When C on O's site in RbSmO2 (R-3m) (in the growth that favours it most) is calculated with r2SCAN with HSE06 band edges (remark: further charges may be stable), the formation energy with Fermi level at valence band top (charge +3) is -1.47 eV.
We ran r2SCAN with HSE06 band edges on an aluminum atom occupying a titanium lattice site in ordered PbZr<sub>0.25</sub>Ti<sub>0.75</sub>O<sub>3</sub> (I4mm) (site 4b at 0 0.5 0.27, in the growth that favours it most) (remark: further charges may be stable) and found that its formation energy with Fermi level at valence band top (charge 0) is 1.60 eV.
We ran r2SCAN with HSE06 band edges on a gadolinium atom occupying a gallium lattice site in zinc indium gallium oxide ZnInGaO<sub>4</sub> (R3m) (in the growth that favours it most) and found that its formation energy with Fermi level at valence band top (charge 0) is 1.43 eV.
We ran r2SCAN with HSE06 band edges on a tantalum atom occupying a tungsten lattice site in tungsten oxide WO<sub>3</sub> (P-42<sub>1</sub>m) (in the growth that favours it most) (remark: The perfect crystal gains by a distortion that a defect or a carrier set off in another calculation, so it is probably unstable at 0 K, and these numbers are for the undistorted form) and found that its formation energy with Fermi level at valence band top (charge -1) is 2.38 eV.
When a titanium atom occupying a niobium lattice site in strontium niobium nitride Sr<sub>2</sub>NbN<sub>3</sub> (C2/c) (in the growth that favours it most) is calculated with r2SCAN with HSE06 band edges, the formation energy with Fermi level at valence band top (charge 0) is 1.35 eV and the formation energy with Fermi level at valence band top (charge -1) is 2.12 eV.
When Al on Ti's site in RbTiO(PO4) (Pna21) (site 4a at 0.25 0.76 0.82, in the growth that favours it most) is calculated with r2SCAN with HSE06 band edges, the formation energy with Fermi level at valence band top (charge +1) is 0.57 eV and the formation energy with Fermi level at valence band top (charge 0) is 1.58 eV.
When a lead atom occupying a bismuth lattice site in bismuth gallium oxide Bi<sub>25</sub>GaO<sub>39</sub> (P1) (site 1a at 0.25 0.07 0.58, in the growth that favours it most) is calculated with r2SCAN with HSE06 band edges (remark: further charges may be stable), the formation energy with Fermi level at valence band top (charge +2) is 0.10 eV.
When nitrogen on the selenium site in La<sub>4</sub>N<sub>2</sub>Se<sub>3</sub> (C2/c) (site 4e at 0 0.4 0.25, in the growth that favours it most) is calculated with r2SCAN+rVV10 with HSE06 band edges, the formation energy with Fermi level at valence band top (charge 0) is 2.21 eV and the formation energy with Fermi level at valence band top (charge -1) is 2.91 eV.
We ran r2SCAN with HSE06 band edges on an iron atom occupying a gallium lattice site in ordered In<sub>0.5</sub>Ga<sub>1.5</sub>O<sub>3</sub> (P-1) (site 2i at 0.42 0.69 0.82, in the growth that favours it most) and found that its formation energy with Fermi level at valence band top (charge +1) is -1.14 eV and its formation energy with Fermi level at valence band top (charge 0) is 0.22 eV.
When a tungsten atom occupying a tantalum lattice site in wolframite-type TaScO<sub>4</sub> (P2/c) (in the growth that favours it most) is calculated with r2SCAN with HSE06 band edges, the formation energy with Fermi level at valence band top (charge +1) is -3.65 eV, the formation energy with Fermi level at valence band top (charge 0) is 0.55 eV, the formation energy with Fermi level at valence band top (charge -1) is 5.21 eV, the formation energy with Fermi level at valence band top (charge -2) is 10.30 eV and the formation energy with Fermi level at valence band top (charge -3) is 15.43 eV.
We ran r2SCAN with HSE06 band edges on B vacancy in Al2Sn(BO3)2F2 (I41/amd) (in the growth that favours it most) and found that its formation energy with Fermi level at valence band top (charge -2) is 11.02 eV.
We ran r2SCAN with HSE06 band edges on a chlorine atom occupying an oxygen lattice site in ordered Mg<sub>0.5</sub>Cd<sub>0.5</sub>O (Cm) (site 2a at 0.31 0 0.46, in the growth that favours it most) (remark: further charges may be stable) and found that its formation energy with Fermi level at valence band top (charge 0) is 0.83 eV.
We ran r2SCAN with HSE06 band edges on F on O's site in SnNb2O6 (C2/c) (site 8f at 0.14 0.46 0.93, in the growth that favours it most) (remark: further charges may be stable) and found that its formation energy with Fermi level at valence band top (charge +1) is -1.37 eV and its formation energy with Fermi level at valence band top (charge 0) is 0.74 eV.
When a native calcium interstitial in CaSeO<sub>4</sub> (I4<sub>1</sub>/a) (in equilibrium with the phases into which the crystal would decompose) is calculated with r2SCAN with HSE06 band edges (remark: further charges may be stable), the formation energy with Fermi level at valence band top (charge +2) is -1.01 eV.
We ran r2SCAN with HSE06 band edges on Al on Pb's site in BaPbF6 (R-3) (in the growth that favours it most) (remark: further charges may be stable) and found that its formation energy with Fermi level at valence band top (charge 0) is 0.91 eV.
When a carbon atom occupying a magnesium lattice site in magnesium oxide MgO (in the growth that favours it most) is calculated with r2SCAN with HSE06 band edges (remark: further charges may be stable), the formation energy with Fermi level at valence band top (charge +2) is -0.50 eV.
When a hydrogen vacancy in laurionite-type PbOHI (in equilibrium with the phases into which the crystal would decompose) is calculated with r2SCAN with HSE06 band edges (remark: further charges may be stable), the formation energy with Fermi level at valence band top (charge +1) is 1.09 eV.
When a sulfur atom occupying a fluorine lattice site in CsSiP<sub>2</sub>O<sub>7</sub>F (P2<sub>1</sub>) (in the growth that favours it most) is calculated with r2SCAN with HSE06 band edges (remark: further charges may be stable), the formation energy with Fermi level at valence band top (charge +1) is 0.22 eV.
We ran r2SCAN with HSE06 band edges on an antimony-for-tin substitution in rhombohedral BaSnF₆ (barium hexafluorostannate) (R-3, No. 148) (defect formation energy minimized over growth conditions) and found that its formation energy with Fermi level at valence band top (charge 0) is 1.10 eV.
We ran r2SCAN with HSE06 band edges on Gd on Zn's site in Zn2SnSiP4 (I-4) (site 2c at 0 0.5 0.25, in the growth that favours it most) and found that its formation energy with Fermi level at valence band top (charge +1) is 1.18 eV.
When hafnium on the zirconium site in ordered CaHf<sub>0.5</sub>Zr<sub>0.5</sub>O<sub>3</sub> (P2<sub>1</sub>/c) (in the growth that favours it most) is calculated with r2SCAN with HSE06 band edges (remark: further charges may be stable), the formation energy with Fermi level at valence band top (charge 0) is 0.00 eV.
We ran r2SCAN with HSE06 band edges on a tungsten atom occupying a vanadium lattice site in strontium vanadium nitride Sr<sub>2</sub>VN<sub>3</sub> (C2/c) (in the growth that favours it most) (remark: further charges may be stable) and found that its formation energy with Fermi level at valence band top (charge 0) is 0.61 eV.
We ran r2SCAN with HSE06 band edges on a lanthanum atom occupying a calcium lattice site in calcium vanadium oxide CaV<sub>2</sub>O<sub>6</sub> (C2/m) (in the growth that favours it most) (remark: further charges may be stable) and found that its formation energy with Fermi level at valence band top (charge +1) is -2.36 eV and its formation energy with Fermi level at valence band top (charge 0) is 1.18 eV.
We ran r2SCAN+rVV10 with HSE06 band edges on a selenium vacancy in As<sub>2</sub>TeSe<sub>2</sub> (C2/m) (site 4i at 0.14 0 0.97, in the growth that favours it most) (remark: further charges may be stable) and found that its formation energy with Fermi level at valence band top (charge +2) is 0.28 eV, its formation energy with Fermi level at valence band top (charge +1) is 0.85 eV and its formation energy with Fermi level at valence band top (charge 0) is 1.18 eV.
When a molybdenum atom occupying a vanadium lattice site in iridium vanadium oxide IrV<sub>3</sub>O<sub>9</sub> (C2/c) (site 4e at 0 0.47 0.25, in the growth that favours it most) is calculated with r2SCAN with HSE06 band edges, the formation energy with Fermi level at valence band top (charge +1) is 0.05 eV.
When interstitial O in Li3SbO4 (P2/c) (in the growth that favours it most) is calculated with r2SCAN with HSE06 band edges (remark: further charges may be stable), the formation energy with Fermi level at valence band top (charge +1) is 1.24 eV.
We ran r2SCAN with HSE06 band edges on a sulfur atom occupying a fluorine lattice site in platinum fluoride PtF<sub>4</sub> (Fdd2) (site 16b at 0.12 0.09 0.26, in the growth that favours it most) and found that its formation energy with Fermi level at valence band top (charge -1) is 5.77 eV.
We ran r2SCAN with HSE06 band edges on hafnium on the titanium site in ordered Hf<sub>0.75</sub>Ti<sub>0.25</sub>O<sub>2</sub> (I-42m) (in the growth that favours it most) (remark: further charges may be stable) and found that its formation energy with Fermi level at valence band top (charge 0) is 0.42 eV.
We ran r2SCAN with HSE06 band edges on a titanium atom occupying an aluminum lattice site in ABW-type AlRbSiO<sub>4</sub> (in the growth that favours it most) and found that its formation energy with Fermi level at valence band top (charge 0) is 0.75 eV.
We ran r2SCAN with HSE06 band edges on a lithium atom occupying a strontium lattice site in monoclinic Nb<sub>2</sub>SrO<sub>6</sub> (in the growth that favours it most) and found that its formation energy with Fermi level at valence band top (charge +2) is -0.06 eV.
We ran r2SCAN with HSE06 band edges on Eu on Ca's site in titanite-type CaGe2O5 (C2/c) (in the growth that favours it most) and found that its formation energy with Fermi level at valence band top (charge 0) is 0.26 eV.
We ran r2SCAN with HSE06 band edges on interstitial Ca in Ca2Sb2O7 (Imma) (in the growth that favours it most) (remark: further charges may be stable) and found that its formation energy with Fermi level at valence band top (charge +2) is -2.02 eV.